crystal  symmetry  method  cell volume per atom [Å³ per atom]
CdInPTe  R3m  PET-OMat-S (machine-learned potential)  31.0
Cs4SSe  R-3m  PET-OMAD-S+D3(BJ) (machine-learned potential)  42.4